HSE06 run on tetragonal (P42/nmc) HfO2 with Y on 9.38% of the cation sites and V on 9.38% of the cation sites, stress-free, one quasi-random Hf26Y3V3O64 cell (remark: the same calculation in r2SCAN+rVV10 missed its lab check; the tetragonal cell is distorted, and is tetragonal only on average; the cell is held, and may deform if free) finished: ⟨ε^S⟩, static relative permittivity = 34.3, smallest eigenvalue of the static ε_r tensor at zero strain change = 23.1, intermediate principal value of the clamped static dielectric tensor = 38.0, largest principal static ε_r at constant strain = 42.0
r²SCAN+rVV10 run on tetragonal (P42/nmc) Hf0.25Zr0.75O2 with Al on 12.5% of the cation sites and compensating vacancies on 3.12% of the O sites, stress-free, one quasi-random Zr21Hf7Al4O62 cell (remark: this method missed its lab check; the tetragonal cell is distorted, and is tetragonal only on average) finished: ⟨ε^S⟩, static relative permittivity = 25.5, smallest eigenvalue of the static ε_r tensor at zero strain change = 21.3, intermediate principal value of the clamped static dielectric tensor = 26.3, largest principal static ε_r at constant strain = 28.9
LDA run on perovskite-type SrZrO3/BaZrO3 superlattice with (111) interfaces, 2/2 cation-plane sequence, zero-stress P-1 monodomain, pseudocubic convention a ≤ b ≤ c, fixed-strain response at 0 K (remark: not checked against measurements) finished: mean static relative permittivity = 39.8, static permittivity ε_⊥ perpendicular to the layers = 46.9, static k-value in the a direction = 39.0, static ε_r along b = 40.3, static relative permittivity along the c axis = 40.0
r2SCAN run on polar orthorhombic (Pca21) HfO2 with Si on 6.25% of the cation sites and Sn on 6.25% of the cation sites, stress-free, one quasi-random Hf28Si2Sn2O64 cell (remark: the polar phase is strongly distorted) finished: ⟨ε^S⟩, static relative permittivity = 26.3, ε_aa(0) at fixed strain, a being the long axis = 17.2, static dielectric constant along b at fixed strain = 26.7, ε_c at fixed strain (static, polar axis) = 34.8
LDA run on (Zn, Ta) co-doped BaTiO3 perovskite (1 Zn and 2 Ta on Ti sites per 8 f.u.), most stable arrangement identified, unstressed, Cm (No. 8), pseudo-cubic frame a ≤ b ≤ c, mechanically clamped monodomain at 0 K (remark: the same calculation in r2SCAN+rVV10 missed its lab check; the cell is polar, so this may be a frozen ferroelectric's response) finished: mean static relative permittivity = 73.7, static k-value in the a direction = 77.8, static ε_r along b = 77.8, static relative permittivity along the c axis = 65.5
PBEsol run on polar orthorhombic (Pca21) ZrO2 with Eu on 6.25% of the cation sites and compensating vacancies on 1.56% of the O sites, fully relaxed Zr30Eu2O63 supercell, one special quasi-random structure finished: ⟨ε^S⟩, static relative permittivity = 28.1, ε_aa(0) at fixed strain, a being the long axis = 22.6, static dielectric constant along b at fixed strain = 29.0, ε_c at fixed strain (static, polar axis) = 32.8
PBEsol run on Ti-doped tetragonal Hf0.5Zr0.5O2 (P42/nmc) with 12.5% of the cation sites substituted, Hf14Zr14Ti4O64 SQS supercell, one configuration, matched to the polar phase's (111) plane at +2% biaxial strain, own lowest-energy orientation (remark: the same calculation in r2SCAN+rVV10 missed its lab check; the tetragonal cell is distorted, and is tetragonal only on average; linear only in small fields) finished: ⟨ε^S⟩, static relative permittivity = 38.8, static permittivity normal to the film at fixed strain, with its fourfold axis at about 55° to the film's normal = 36.4, smallest eigenvalue of the static ε_r tensor at zero strain change = 19.8, intermediate principal value of the clamped static dielectric tensor = 47.1, largest principal static ε_r at constant strain = 49.5
r2SCAN run on tetragonal (P42/nmc) HfO2 with Al on 6.25% of the cation sites and W on 3.12% of the cation sites, stress-free, one quasi-random Hf29Al2WO64 cell (remark: the same calculation in r2SCAN+rVV10 missed its lab check; the tetragonal cell is distorted, and is tetragonal only on average) finished: ⟨ε^S⟩, static relative permittivity = 24.3, smallest eigenvalue of the static ε_r tensor at zero strain change = 16.4, intermediate principal value of the clamped static dielectric tensor = 26.3, largest principal static ε_r at constant strain = 30.4
r2SCAN run on tetragonal P42/nmc phase of Hf0.5Zr0.5O2 with Ga (3.12% of cation sites) and Sc (3.12% of cation sites), charge-balanced by vacancies on 1.56% of the O sublattice, fully relaxed Hf15Zr15GaScO63 supercell, one special quasi-random structure (remark: the same calculation in r2SCAN+rVV10 missed its lab check; the tetragonal cell is distorted, and is tetragonal only on average) finished: ⟨ε^S⟩, static relative permittivity = 45.9, smallest eigenvalue of the static ε_r tensor at zero strain change = 19.5, intermediate principal value of the clamped static dielectric tensor = 43.3, largest principal static ε_r at constant strain = 74.7
r²SCAN+rVV10 run on P21/c monoclinic HfO2 with cation-site Gd (12.5%) and anion-site F (6.25%), fully relaxed Hf28Gd4O60F4 supercell, one special quasi-random structure finished: ⟨ε^S⟩, static relative permittivity = 16.8, smallest eigenvalue of the static ε_r tensor at zero strain change = 14.3, intermediate principal value of the clamped static dielectric tensor = 17.6, largest principal static ε_r at constant strain = 18.4
r²SCAN+rVV10 run on Hf0.5Zr0.5O2 in the tetragonal P42/nmc phase with 6.25% aluminum and 6.25% phosphorus substitution on the cation sublattice, fully relaxed Hf14Zr14Al2P2O64 supercell, one special quasi-random structure (remark: this method missed its lab check; the tetragonal cell is distorted, and is tetragonal only on average) finished: ⟨ε^S⟩, static relative permittivity = 28.3, smallest eigenvalue of the static ε_r tensor at zero strain change = 19.7, intermediate principal value of the clamped static dielectric tensor = 30.0, largest principal static ε_r at constant strain = 35.2
LDA run on rutile-type TiO2 with 1 substitutional In on the Ti sublattice and 1 interstitial H per 16-formula-unit cell, most stable of the configurations considered, sp. gr. P1, a ≤ b (ideal rutile axes), single domain at 0 K, cell fixed at its stress-free shape and volume (remark: the same calculation in r2SCAN+rVV10 missed its lab check; the rutile cell can't hold a distortion that may lower it; the cell is polar, so this may be a frozen ferroelectric's response; undoped rutile TiO2 comes out much too soft) finished: mean static relative permittivity = 171, static k-value in the a direction = 120, static ε_r along b = 142, static relative permittivity along the c axis = 251
LDA run on (101)-oriented TiO2/HfO2 superlattice in the rutile structure, 1 and 3 cation planes in turn, stress-free, space group Pc, the ideal rutile cell's axes, single domain at 0 K and fixed strain (remark: the same calculation in r2SCAN+rVV10 missed its lab check; the cell is polar, so this may be a frozen ferroelectric's response; undoped rutile TiO2 comes out much too soft) finished: mean static relative permittivity = 35.4, static permittivity ε_⊥ perpendicular to the layers = 34.4, static k-value in the a direction = 31.4, static ε_r along b = 39.1, static relative permittivity along the c axis = 35.5
r2SCAN run on HfO2 in the tetragonal P42/nmc phase with 3.12% magnesium and 3.12% molybdenum substitution on the cation sublattice, fully relaxed Hf30MgMoO64 supercell, one special quasi-random structure (remark: the same calculation in r2SCAN+rVV10 missed its lab check; the tetragonal cell is distorted, and is tetragonal only on average; the cell is held, and may deform if free) finished: ⟨ε^S⟩, static relative permittivity = 49.5, smallest eigenvalue of the static ε_r tensor at zero strain change = 18.9, intermediate principal value of the clamped static dielectric tensor = 61.9, largest principal static ε_r at constant strain = 67.8
r2SCAN run on P21/c monoclinic phase of ZrO2 with La dopants on 3.12% of cation sites and V co-dopants on 3.12%, fully relaxed Zr30LaVO64 supercell, one special quasi-random structure finished: ⟨ε^S⟩, static relative permittivity = 22.1, smallest eigenvalue of the static ε_r tensor at zero strain change = 17.6, intermediate principal value of the clamped static dielectric tensor = 22.6, largest principal static ε_r at constant strain = 26.0
r2SCAN run on P21/c monoclinic HfO2 with cation-site Al (6.25%) and anion-site H (3.12%), fully relaxed Hf30Al2O62H2 supercell, one special quasi-random structure finished: ⟨ε^S⟩, static relative permittivity = 17.3, smallest eigenvalue of the static ε_r tensor at zero strain change = 14.5, intermediate principal value of the clamped static dielectric tensor = 17.7, largest principal static ε_r at constant strain = 19.6
LDA run on vacancy-compensated Ga-doped Hf0.75Zr0.25O2 (monoclinic, P21/c) with 12.5% Ga on cation sites and 3.12% vacancies on O sites, fully relaxed Hf21Zr7Ga4O62 supercell, one special quasi-random structure finished: ⟨ε^S⟩, static relative permittivity = 17.8, smallest eigenvalue of the static ε_r tensor at zero strain change = 15.3, intermediate principal value of the clamped static dielectric tensor = 18.4, largest principal static ε_r at constant strain = 19.8
PBEsol run on (Na, F) co-substituted perovskite CaTiO3 (1 Na on Ca sites and 1 F on O sites per 8 formula units), most stable configuration found, fully relaxed, Pm symmetry, pseudocubic a ≤ b ≤ c, clamped single-domain values at 0 K (remark: the same calculation in r2SCAN+rVV10 missed its lab check; the perovskite cell's tilts and polarity may come from its cation order; functionals disagree over twofold along one direction; the cell is polar, so this may be a frozen ferroelectric's response; r2SCAN+rVV10 overestimates undoped CaTiO3's permittivity) finished: mean static relative permittivity = 210, static k-value in the a direction = 229, static ε_r along b = 337, static relative permittivity along the c axis = 65.5
r2SCAN run on monoclinic (P21/c) Hf0.25Zr0.75O2 with Si on 6.25% of the cation sites, stress-free, one quasi-random Zr23Hf7Si2O64 cell finished: ⟨ε^S⟩, static relative permittivity = 18.6, smallest eigenvalue of the static ε_r tensor at zero strain change = 15.9, intermediate principal value of the clamped static dielectric tensor = 19.0, largest principal static ε_r at constant strain = 21.0
r²SCAN+rVV10 with PBEsol's Born charges and ε∞ run on anatase TiO2 with 4 Sb for Ti and 1 Ti vacancy in 16 formula units, lowest arrangement found, stress-free, space group P1, the ideal anatase cell's axes a ≤ b, single domain at 0 K and fixed strain (remark: this method missed its lab check) finished: mean static relative permittivity = 27.9, static k-value in the a direction = 29.0, static ε_r along b = 36.8, static relative permittivity along the c axis = 18.0
r2SCAN run on monoclinic (P21/c) Hf0.5Zr0.5O2 with La on 6.25% of the cation sites and W on 3.12% of the cation sites, stress-free, one quasi-random Zr15Hf14La2WO64 cell finished: ⟨ε^S⟩, static relative permittivity = 21.1, smallest eigenvalue of the static ε_r tensor at zero strain change = 16.9, intermediate principal value of the clamped static dielectric tensor = 21.8, largest principal static ε_r at constant strain = 24.7
r²SCAN+rVV10 with PBEsol's Born charges and ε∞ run on a (001) superlattice of rock-salt MgO and BeO, 2 and 1 cation planes in turn, stress-free, space group Cm, pseudocubic axes a ≤ b, single domain at 0 K and fixed strain (remark: not checked against measurements; the rock-salt cell is probably only metastable; functionals give different forms of the rock-salt cell; functionals disagree over twofold along one direction; functionals disagree on how polar it is; r2SCAN+rVV10 misses the rise in permittivity seen in real (Be,Mg)O films) finished: mean static relative permittivity = 8.38, static permittivity ε_⊥ perpendicular to the layers = 8.84, static k-value in the a direction = 8.12, static ε_r along b = 8.12, static relative permittivity along the c axis = 8.88
LDA run on polar orthorhombic (Pca21) HfO2 with Sc on 9.38% of the cation sites and V on 9.38% of the cation sites, stress-free, one quasi-random Hf26Sc3V3O64 cell finished: ⟨ε^S⟩, static relative permittivity = 32.1, ε_aa(0) at fixed strain, a being the long axis = 31.0, static dielectric constant along b at fixed strain = 37.8, ε_c at fixed strain (static, polar axis) = 27.4
r²SCAN+rVV10 run on vacancy-compensated Sc-doped Hf0.75Zr0.25O2 (monoclinic, P21/c) with 12.5% Sc on cation sites and 3.12% vacancies on O sites, fully relaxed Hf21Zr7Sc4O62 supercell, one special quasi-random structure finished: ⟨ε^S⟩, static relative permittivity = 17.3, smallest eigenvalue of the static ε_r tensor at zero strain change = 14.8, intermediate principal value of the clamped static dielectric tensor = 18.1, largest principal static ε_r at constant strain = 18.9